Calculated properties

r2SCAN+rVV10 gives a ferroelectric o-phase (Pca21) Hf0.5Zr0.5O2 (001) layer between two grounded Ti-terminated TiN (111) contacts (8 cation planes thick, ordered alloy, rock-salt TiN strained to fit the film, single domain, polarization counted from cubic fluorite, with Sn in place of all the outermost cations at its top interface, polarized away from the top interface) (remark: not checked against measurements; an interface reacted; the film became distorted at an interface; the reference film became distorted at an interface) an n-type Schottky barrier shift at the top interface with respect to the stoichiometric case of 1.66 eV.

PBEsol on r2SCAN+rVV10 geometries predicts that a ferroelectric o-phase (Pca21) ZrO2 (001) layer between two grounded Ti-terminated TiN (111) contacts (8 cation planes thick, rock-salt TiN strained to fit the film, abrupt single-domain model, polarization counted from cubic fluorite, with 1/2 F added for each outermost cation at its top interface, polarized away from the top interface) (remark: not checked against measurements; a band edge is near the Fermi level in r2SCAN+rVV10, so carriers may spill into the film; electrons in the film probably pin an interface's barrier; a band edge is near the Fermi level in r2SCAN+rVV10, so carriers may spill into the film in the reference capacitor; electrons in the film probably pin an interface's barrier in the reference capacitor) has an n-type Schottky barrier shift at the top interface with respect to the stoichiometric case of -0.07 eV.

PBEsol on r2SCAN+rVV10 geometries gives the short-circuited W(110)/Pca2_1-Hf0.5Zr0.5O2(001)/W(110) heterostructure (8 cation planes thick, ordered alloy, bcc W strained to fit the film, single domain, polarization counted from cubic fluorite, with Ga in place of all the outermost cations and 1/2 O removed for each outermost cation at its top interface, polarized toward the top interface) (remark: not checked against measurements; an interface reacted) an n-type Schottky barrier shift at the top interface with respect to the stoichiometric case of -0.11 eV.

LDA on r2SCAN+rVV10 geometries predicts that the short-circuited Mo(110)/Pca2_1-Hf0.5Zr0.5O2(001)/Mo(110) heterostructure (8 cation planes thick, ordered alloy, bcc Mo strained to fit the film, single domain, polarization counted from cubic fluorite, with Ge in place of all the outermost cations at its top interface, polarized away from the top interface) (remark: not checked against measurements; an interface reacted; the film became distorted at an interface) has an n-type Schottky barrier shift at the top interface with respect to the stoichiometric case of 1.09 eV.